DFT results

Crystal, Symmetry, Functional, Enthalpy of formation [eV per atom], experiment
monoclinic In1 K1 Se3 Zn1, P2_1/m, r2SCAN+rVV10, -0.96, -
monoclinic Cu1 Np1 O4, P2_1/c, r2SCAN+U, -2.34, -
orthorhombic Ag2 Au1 Ba1 Zn1, Imm2, DFT-r2SCAN, -0.31, -
cubic K1 Rb1 Te1, F-43m, r2SCAN+rVV10, -1.19, -
cubic Mg1 Pd1 Pt1 Ti1, F-43m, DFT-r2SCAN, -0.80, -
monoclinic Co2 Pd1 Pt8, C2/m, DFT-r2SCAN, -0.09, -
Ba2InGaO5, Imma, DFT-r2SCAN, -2.47, -
rhombohedral H1 Nb1 S2, R3m, r2SCAN+rVV10, -1.00, -
monoclinic B1 Bi1 Ca1 S4, C2/m, r2SCAN+rVV10, -1.00, -
orthorhombic Au2 Cu1 Ti1, Pmmn, DFT-r2SCAN, -0.31, -
orthorhombic Ge1 Pd2 Tm1, Pnma, DFT-r2SCAN, -0.95, -
Tl3ScPu3S8, R-3m, r2SCAN+rVV10, -1.59, -
orthorhombic F7 Li1 Yb2, Cmm2, DFT-r2SCAN, -3.88, -
monoclinic Br3 Ge1 La6 Si2, C2/m, r2SCAN+rVV10, -1.37, -
tetragonal Cu2 Nb1 Nd1 O8 Sr2, I4/mcm, DFT-r2SCAN, -2.59, -
monoclinic As1 Ge2 La6 Te3, C2/m, r2SCAN+rVV10, -1.65, -
YSc2AgO, P4/mmm, DFT-r2SCAN, -1.38, -
MgNiNpO6, C2/c, r2SCAN+U, -2.11, -
hexagonal Au1 C2 Sb1 V4, P-6m2, DFT-r2SCAN, -0.36, -
C40H18F10O8, P-1, r2SCAN+rVV10, -0.31, -
monoclinic In5 La4 Ni2, P2/m, DFT-r2SCAN, -0.50, -
orthorhombic Cr1 P1 Ti1, Pnma, DFT-r2SCAN, -0.94, -
Sr2Pd2Au, Immm, DFT-r2SCAN, -0.71, -
monoclinic Cr5 Ga1 S8, Cm, DFT-r2SCAN, -0.94, -
orthorhombic Ag2 Ge1 Pb1 S4, Ama2, DFT-r2SCAN, -0.41, "Ag2 Ge1 Pb1 S4 (phase not stated): formation enthalpy -303.6 kJ/mol (298 K, saturated solid solution based on the compound, extrapolated from 240-290 C, EMF)"
orthorhombic Ir1 Ni3 Y4, Pmm2, DFT-r2SCAN, -0.51, -
monoclinic C12H13CdNO6S2, P2_1, r2SCAN+rVV10, -0.40, -
LiRhF5, C2/c, DFT-r2SCAN, -2.13, -
orthorhombic Al10 Lu1 Os2, Cmcm, DFT-r2SCAN, -0.49, -
monoclinic F6 P1 Sb1, Pm, r2SCAN+rVV10, -2.48, -
monoclinic Pd2 Rh1 Sb4, C2/m, DFT-r2SCAN, -0.41, -
YMn6Si6, P6/mmm, DFT-r2SCAN, -0.40, -